We ran DFT (PBEsol) on the band of the O-C stretch of CH3 bonded to O (3 modes per cell) at the reacting site after the step O-H* + Si(nPr)(OMe)3 → O-Si(nPr)(OMe)2* + MeOH on amorphous SiO₂ with a surface OH density of 4.1 nm⁻² (computational cell 1.5 nm² in area) (remark: such values missed their lab check in r2SCAN+rVV10; one small patch, and a learned potential made the glass; another conformer than in r2SCAN+rVV10; the product may have lower forms) and found that its intensity-weighted ⟨ν̃_harm⟩ is 1087 1/cm.